PBEsol run on 20 nm of Si with 4.6×10²⁰ cm⁻³ As on 1×10¹⁸ cm⁻³ In, after 0.035 s at 1200 °C finished: distance the dopant is driven in = 3.54 nm, sheet resistivity = 302 Ω/sq, abruptness at the junction = 0.492 nm/decade, active dopant conc. (surface) = 19.5 10¹⁹ cm⁻³